[r²SCAN] stillwellite-type SrBPO5: pressure derivative of the band gap = 46.3 meV/GPa, theoretical change in band gap per unit volumetric strain = -4.54 eV, theoretical slope of the minimum direct gap vs. ln(V/V0) = -4.54 eV, bulk modulus (K) = 98.0 GPa
[r²SCAN+rVV10] C28H28N2NiO2S4 (P-1): theoretical E_gap = 1.98 eV
[r²SCAN] monoclinic Sb7O5F11 (C2): minimum antimony–fluorine bond distance d_min = 1.95 Å, minimum antimony–oxygen bond distance d_min = 2.00 Å
[r²SCAN shifted to the HSE06 gap + spin-orbit coupling] tetragonal strontium lead telluride Sr3PbTe4 (P4/mmm): real part of the refractive index at 589 nm with the electric field perpendicular to c = 3.96, refractive index n in the crystallographic c direction at λ = 589 nm = 3.19
[r²SCAN+rVV10] trigonal thallium silver thorium chloride TlAgThCl6 (P-31c): average Bader charge of Tl = 0.79 e, average Bader charge of Ag = 0.63 e, average Bader charge of Th = 2.63 e, average Bader charge of Cl = -0.67 e
[r²SCAN+rVV10] TaMoS4 (Pm): number of 5d electrons per tantalum atom in filled states = 3.8, number of 4d electrons per molybdenum atom in filled states = 5.1, band center ε_4d − E_VBM of occupied Mo states = -2.88 eV, number of 3p electrons per sulfur atom in filled states = 4.3, band center ε_3p − E_VBM of occupied S states = -3.14 eV
[r²SCAN+rVV10] CsCl-type RbI (Pm-3m): bulk-to-shear modulus ratio = 1.66, P-wave velocity VP = 2.58 km/s, transverse sound velocity = 1.49 km/s, average acoustic velocity = 1.65 km/s, Debye temperature (ΘD) = 142 K, glass limit of κ_lat = 0.26 W/(m·K) [experiment: RbI (NaCl structure, Fm-3m): longitudinal speed of sound 2.231 km/s (polycrystal, derived from elastic constants and density, VRH average), transverse speed of sound 1.179 km/s (polycrystal, derived from elastic constants and density, VRH average); RbI (NaCl type, Fm-3m): Debye temperature 115 K]
[r²SCAN] rhombohedral europium niobium fluoride EuNbF6 (R-3m): mean atoms-in-molecules (AIM) basin volume for Eu = 19.0 Å3, mean atoms-in-molecules (AIM) basin volume for Nb = 11.0 Å3, mean atoms-in-molecules (AIM) basin volume for F = 17.5 Å3
[HSE] tetragonal strontium titanium oxide Sr3TiO5 (I4/mcm): theoretical smallest direct band-gap energy Eg,dir = 4.60 eV, bandgap calculated with spin–orbit coupling (SOC) = 4.60 eV
[r²SCAN] monoclinic calcium platinum silicide Ca3Pt2Si4 (C2/m): Fermi-level DOS projected onto Ca 3d orbitals (per eV per Ca atom) = 0.34, Fermi-level DOS projected onto Pt 5d orbitals (per eV per Pt atom) = 0.21, Fermi-level DOS projected onto Si 3p orbitals (per eV per Si atom) = 0.37
[r²SCAN] Sr2Rh3PdSn4 (P-4m2): minimum rhodium–tin bond distance d_min = 2.61 Å, minimum palladium–tin bond distance d_min = 2.65 Å, minimum strontium–rhodium bond distance d_min = 3.45 Å
[HSE] triclinic KLiSeO3·2H2O (P1): theoretical smallest direct band-gap energy Eg,dir = 6.44 eV, bandgap calculated with spin–orbit coupling (SOC) = 6.08 eV
[r²SCAN] tetragonal Sc-Rh-Au compound ScRhAu2 (I4/mmm): Au–Au nearest-neighbor distance = 2.77 Å, minimum scandium–rhodium bond distance d_min = 2.77 Å
[r²SCAN+rVV10] tetragonal calcium antimonide Ca2Sb (P4/nmm): reflectivity for light of wavelength 450 nm = 36 %, reflectivity for light of wavelength 550 nm = 33 %, reflectivity for light of wavelength 633 nm = 31 %, reflectivity for light of wavelength 650 nm = 30 %
[r²SCAN] orthorhombic La-Pt-Zn compound La3Pt4Zn4 (Immm): unscreened Drude plasma energy = 3.64 eV, minimum unscreened plasma energy over polarizations = 2.74 eV, lowest-energy plasmon = 13.02 eV, plasmonic figure of merit −ε′/ε″ at 633 nm = 0.21, solar absorptance of an opaque sample = 41 %, VLT (10 nm film) = 31 %
[r²SCAN] monoclinic La-Pd-In compound La4Pd10In21 (C2/m): bulk modulus K = 87 GPa